Calculated properties

rev-vdW-DF2 run on WTaS4 [P-6m2, no. 187], biaxial ε_∥ = -1%, (0001) plane finished: density of states within about 0.2 eV of the Fermi level = 0.389 states/eV per atom, energy relative to the unstrained cell = 3.377 meV/atom, mean in-plane stress, positive in tension = -2.920 GPa
DFT-PBE run on GaAlNAs [P3m1], +1.5% uniaxial strain along [0001], other dimensions held finished: density of states within about 0.2 eV of the Fermi level = 0.111 states/eV per atom, energy relative to the unstrained cell = 2.230 meV/atom, uniaxial stress, positive in tension = 2.828 GPa
DFT-PBE run on MoWTaP3 [Amm2, no. 38] finished: density of states within about 0.2 eV of the Fermi level = 0.418 states/eV per atom
r²SCAN+rVV10 run on PtPdSi2 [P21/m, no. 11], lattice parameters set to PdNiSi2 values finished: density of states within about 0.2 eV of the Fermi level = 0.217 states/eV per atom
r²SCAN+rVV10 run on ReWSeTe3 [P3m1, no. 156] finished: density of states within about 0.2 eV of the Fermi level = 0.528 states/eV per atom
optB86b-vdW run on PbSn2Si [P21/m, no. 11], lattice parameters set to Sn2GeSi values finished: density of states within about 0.2 eV of the Fermi level = 0.383 states/eV per atom
DFT (LDA) run on Ti2CCd MAX phase finished: density of states within about 0.2 eV of the Fermi level = 0.646 states/eV per atom
DFT-PBE run on Pb2CuZr [P4/nmm, no. 129] finished: density of states within about 0.2 eV of the Fermi level = 0.526 states/eV per atom
TPSS run on D023 zirconium trialuminide [I4/mmm, no. 139] finished: density of states within about 0.2 eV of the Fermi level = 0.268 states/eV per atom
revPBE run on Ag3Mn2La [P6/mmm, no. 191] finished: density of states within about 0.2 eV of the Fermi level = 0.794 states/eV per atom, spin polarisation near the Fermi level = -41.47 %, largest spin moment on one atom = 3.628 μB
DFT-PBE run on TiV2C3 [P-3m1, no. 164] finished: density of states within about 0.2 eV of the Fermi level = 0.449 states/eV per atom
rev-vdW-DF2 run on TaMoSe2Te2 [P3m1] finished: density of states within about 0.2 eV of the Fermi level = 0.521 states/eV per atom